Simulation summary

PBEsol ΔSCF on r2SCAN+rVV10 geometries run on Rh(111) (clean surface), surface Rh atom (bonded to 9 Rh, and to Br of the adsorbate; level with the adsorbate-free surface's top heavy atom; one of 6 alike) beside reacted Br2 (split into 2 × Br (on Rh)), adsorbed at a surface density of 1.01 × 10¹⁴ per cm² (remark: other products may be lower) finished: Rh 3d5/2 BE (vs. E_F, one-point calibration to experiment) = 306.88 eV, Rh 3d5/2 BE shift from the substrate signal = -0.33 eV